First-principles data

ωB97X-D3(BJ) run on gaseous BMe2(CH2SiMe3)⁺, doublet, cation of: dimethyl(trimethylsilylmethyl)borane finished: shortest centre–ligand B–C bond distance = 1.548 Å, longest centre–ligand distance r_max(B–C) = 1.594 Å, smallest angle subtended at boron by two bonded carbon atoms = 106 deg, widest C–B–C angle = 129 deg